At the DD-RSH-CAM level, Ge_P in ZnP4 (space group P4_12_12) (site multiplicity 8, Wyckoff letter b, coordinates 0.07, 0.68, 0.8) shows an ε(0/1-) − E_v of 0.01 eV and an E_c − ε(0/1-) of 1.49 eV. According to r2SCAN+rVV10, PtSe2F (space group P-1) has a cell volume per atom of 19.0 Å³ per atom. According to r2SCAN+rVV10 with HSE06 band edges, S_i in ordered WSe0.5S1.5 (space group Pm) (growth conditions most conducive to defect formation) has a defect formation energy with E_F halfway between the VBM and CBM of 3.42 eV. At the r2SCAN+rVV10 with HSE06 band edges level, Ba on Ag's site in BaAgAs (space group P63/mmc) shows an ε(1+/0) − E_v of 0.69 eV and an E_c − ε(1+/0) of 0.00 eV. According to r2SCAN with HSE06 band edges, O_Te in BeTe (space group F-43m) has a full width at half maximum of the emission band at 300 K for electron capture at charge -1 of 0.36 eV. At the r2SCAN level, the (010) surface of K3Ag2F7 (space group Ccce) (ending in F over K) shows an E_vac − E_F of 4.87 eV. According to r2SCAN, Li4SeO5 (110) (space group C2/c) (terminated by Li over O) has a position of filled surface states above the valence band edge of 0.41 eV and an azimuthally averaged tensile surface stress of -0.7 N/m. According to r2SCAN, Mg4Al (space group Immm) has a cell volume per atom of 21.1 Å³ per atom. According to r2SCAN, the (111) surface of C15 YIr2 (space group Fd-3m) (ending in half a plane of Ir over Y) has an outward displacement of the outermost Ir atoms relative to the slab centre of -0.10 Å. According to r2SCAN with HSE06 band edges, interstitial H in BaPd(SO4)2 (space group C2/m) has a PL band width W(300 K) for hole capture by the 0 state of 0.70 eV. At the r2SCAN+rVV10 with HSE06 band edges level, S_i in Cs3AsS4 (space group Pnma) (growth conditions most conducive to defect formation) shows a defect formation energy with E_F halfway between the VBM and CBM of 0.25 eV. According to r2SCAN+rVV10, ordered Ba0.75Sr0.25S (001) (space group P4/mmm) (terminated by BaS over BaS and BaS, from the bulk band edges) has an electron affinity of 2.03 eV. According to HSE06, C2H5LiS (space group P2_1/c) has a calculated energy band gap of an isolated layer of 4.35 eV. At the HSE06 level, the (100) surface of AlMo4S8 (space group F-43m) (ending in 4 S over 2 Mo, from the bulk band edges) shows an electron affinity of 4.69 eV. At the DD-RSH-CAM level, Gd on Ge's site in α-GeTe (space group R3m) (remark: 4f levels left out) shows an ε(1+/0) − E_v of 0.56 eV and an E_c − ε(1+/0) of 0.00 eV. At the r2SCAN+rVV10 level, a small electron polaron in Ga2TeS2 (space group I4_1md) shows an E_ST of 0.01 eV, a level position below the CBM of 0.82 eV, a lattice distortion energy of 0.81 eV and a barrier height for site-to-site hopping of 0.01 eV. At the HSE06 level, the (100) surface of Ca2NF (space group Fd-3m) (ending in Ca over NF, from the bulk band edges) shows a VBM depth below vacuum of 3.37 eV. At the HSE06 level, C on O's site in ZnSeO3 (space group Pnma) (site 8d at 0.19 0.08 0.37) (remark: further charges may be stable) shows an ε(1-/2-) − E_v of 2.83 eV and an E_c − ε(1-/2-) of 2.35 eV. At the r2SCAN+rVV10 level, K3P (10-10) (space group P6_3/mmc) (terminated by a half-occupied layer of K over K2P) shows a surface energy per unit area of 0.28 J/m^2. At the r2SCAN level, Ar interstitial migration in ordered zinc-blende In0.5Ga0.5As (neutral) (remark: In r2SCAN, at the highest saddle, a mostly filled level lies 0.19 eV above the host's conduction edge, so with that method's gap the defect may not hold this charge there) shows an E_m in the (0 0 1) plane of 0.83 eV and an upper bound for the barrier height of long-range 3-D migration of 0.99 eV. According to r2SCAN+rVV10 with HSE06 band edges, Te_S in Sb2Te2S (space group R-3m) (growth conditions most conducive to defect formation) has a defect formation energy with E_F halfway between the VBM and CBM of 0.30 eV. At the r2SCAN with HSE06 band edges level, Mg_Y in Y2ZnS4 (space group Pnma) (Wyckoff position 4a at (0, 0, 0), chemical potentials most favourable to the defect) shows a defect formation energy ΔH_D,q (q = +3, E_F = E_V) of 0.40 eV, a defect formation energy ΔH_D,q (q = +2, E_F = E_V) of 1.02 eV, a defect formation energy ΔH_D,q (q = +1, E_F = E_V) of 1.62 eV, a defect formation energy ΔH_D,q (q = 0, E_F = E_V) of 1.38 eV and a defect formation energy ΔH_D,q (q = -1, E_F = E_V) of 1.85 eV. According to r2SCAN+rVV10, ordered SrTe0.2Se0.8 (110) (space group I4/m) (terminated by a half-occupied layer of SrTe over SrSe, from the bulk band edges) has an electron affinity of 2.59 eV. According to r2SCAN with HSE06 band edges, F on O's site in BaAu2O4 (space group I41/a) (in equilibrium with the phases into which the crystal would decompose) (remark: further charges may be stable) has a defect formation energy ΔH_D,q (q = +1, E_F = E_V) of 0.67 eV, a defect formation energy ΔH_D,q (q = 0, E_F = E_V) of 2.43 eV and a defect formation energy ΔH_D,q (q = -1, E_F = E_V) of 4.94 eV.